DFT results

PBEsol gives a single Ni adatom on Rh(111) under 1.5% of biaxial tension a nearest-neighbor Rh distance at the lowest-energy site of 2.36 Å, a vertical distance above the outermost atom of the clean surface, at the minimum-energy site of 1.71 Å, a Bader charge at the most stable site of 0.17 e, an absolute value of the Hirshfeld-projected spin moment on the adatom, most stable site of 0.64 μB and an energy in the hcp hollow less that in the fcc hollow of -0.028 eV.